With r²SCAN on r²SCAN+rVV10 geometries, we obtain for an O atom (in C11H10Co2O5; bonded to C, and to 3 Mo of the surface) of the adsorbed product of the step CCTBA → CO* + C11H10Co2O5* (CCTBA dissociates at its Co-C bond) on adsorbate-free Mo (110) facet (areal coverage of 0.89 per square nanometer) (remark: the product may have lower forms) a ground-state QTAIM charge of O of -1.17 e, a Bader charge on O in the core-hole state, including the charge of the hole of -0.78 e and a core-hole-induced increase in the adsorbate's Bader electron count (overestimates CT) of 0.83.

With r²SCAN on HSE06 geometries, we obtain for the calcium-calcium pair (Ca_Ga–Ca_Ga) in wurtzite gallium nitride in P63mc, No. 186 (charge -1, spin 1/2, about Cs symmetry, nucleus: Ga with 4 N at 1.93 to 1.95 Å, 4.66 Å from the atom with the most spin, mean of 2 alike) a ⁶⁹Ga quadrupole coupling constant of -3.88 MHz and a local spin population from Voronoi analysis of 0.003 electrons.